DFT-r2SCAN gives Pb4ZnSeTe4 (space group R3m) an E_f of -0.38 eV/atom.

r2SCAN+D3(BJ)-ATM gives C18H8N4Se2 (space group C2/m) an E_f of 0.12 eV/atom.

In the lab, InSb (F-43m) shows a formation enthalpy of -30.5 kJ/mol, or -0.158 eV/atom (298.15 K). TPSS predicts that InSb (space group P-6m2) has an E_f of 0.07 eV/atom.

r2SCAN+D3(BJ) predicts that C38H52N2O2 (space group P-1) has an E_f of -0.17 eV/atom.

GAM predicts that monoclinic SiGeO4 (space group P21, No. 4) (remark: doubtful: it includes the strain energy of another functional's geometry) has an E_f of -2.09 eV/atom.

DFT-PBEsol predicts that cubic LuPo (space group Fm-3m, No. 225) has an E_f of -0.70 eV/atom.

DFT-r2SCAN gives CoRhAl4 (space group Cmmm) an E_f of -0.60 eV/atom.

DFT-HSE06 predicts that tetragonal Pt4Co4Al (space group I4/mmm, No. 139) (remark: doubtful: it includes the strain energy of another functional's geometry) has an E_f of -0.46 eV/atom.

Measurements on GaAs (F-43m) find a formation enthalpy of -17 kcal/mol (298 K). PET-OMAD-S (machine-learned potential) gives rock-salt GaAs (space group Fm-3m, No. 225) an E_f of -0.05 eV/atom.

PET-OMat-S (machine-learned potential) gives CoNi3Al4 (space group P4/mmm) an E_f of -0.63 eV/atom.

DFT-r2SCAN predicts that MoCr4Mg (space group F-43m) has an E_f of 0.37 eV/atom.

PET-OMat-S (machine-learned potential) gives monoclinic LaSc5SiSe3S2 (space group Cm, No. 8) an E_f of -1.59 eV/atom.

DFT-HSE06 predicts that tetragonal MgHg2Pb2Se5 (space group I-4m2, No. 119) has an E_f of -0.54 eV/atom.

DFT-r2SCAN gives trigonal In5BAs4Sb2 (space group P3m1, No. 156) an E_f of -0.05 eV/atom.

SOGGA gives LaBiH2I4 (space group C2/m) (remark: doubtful: it includes the strain energy of another functional's geometry) an E_f of -0.86 eV/atom.

As measured, SnO2 (P42/mnm) has a formation enthalpy of -577.6 kJ/mol, or -1.995 eV/atom (298 K). DFT-PBEsol gives orthorhombic SnO2 (space group Pbca, No. 61) an E_f of -1.72 eV/atom.

DFT-r2SCAN predicts that rhombohedral MnPt7 (space group R-3m, No. 166) has an E_f of -0.28 eV/atom.

DFT-PBEsol predicts that YPdAs2 (space group P4/nmm) has an E_f of -0.94 eV/atom.

TPSS gives V2WC2 (space group Cmc21) (remark: doubtful: it includes the strain energy of another functional's geometry) an E_f of -0.41 eV/atom.

DFT-PBEsol gives hexagonal NiWSb2 (space group P63/mmc, No. 194) an E_f of 0.17 eV/atom.

SCAN predicts that orthorhombic InGa3As2Bi2 (space group Pmm2, No. 25) (remark: doubtful: it includes the strain energy of another functional's geometry) has an E_f of -0.12 eV/atom.

SCAN predicts that orthorhombic In3NAs2 (space group Imm2, No. 44) (remark: doubtful: it includes the strain energy of another functional's geometry) has an E_f of -0.14 eV/atom.

MACE-MPA-0 (machine-learned potential) predicts that rhombohedral Cd5Zn2Te7 (space group R3m, No. 160) has an E_f of -0.48 eV/atom.

Measurements on ZnAl2O4 (Fd-3m) find a formation enthalpy of -2071 kJ/mol, or -3.0668 eV/atom (298 K). DFT-r2SCAN gives orthorhombic ZnAl2O4 (space group Cmcm, No. 63) an E_f of -2.78 eV/atom.

r2SCAN+rVV10 predicts that rhombohedral Sb2STe2 (space group R-3m, No. 166) has an E_f of -0.21 eV/atom.

DFT-r2SCAN predicts that tetragonal Gd2Cu2S5 (space group P42/m, No. 84) has an E_f of -1.31 eV/atom.

DFT-HSE06 predicts that Ti5In4Ge (space group P4/mmm) (remark: doubtful: it includes the strain energy of another functional's geometry) has an E_f of -0.28 eV/atom.

PET-OMAD-S (machine-learned potential) gives Hf3TiRh4Si4 (space group P-1) an E_f of -1.10 eV/atom.

DFT-r2SCAN gives monoclinic ZnVPO6 (space group Cm, No. 8) an E_f of -2.19 eV/atom.

DFT-r2SCAN predicts that PtGe6S2Se5 (space group C2/m) (remark: doubtful: it includes the strain energy of another functional's geometry) has an E_f of -0.13 eV/atom.

MACE-MPA-0 (machine-learned potential) gives rhombohedral La2Co3Ga (space group R-3m, No. 166) an E_f of -0.20 eV/atom.

mBEEF gives Ir3Te2 (space group R32) an E_f of 0.13 eV/atom.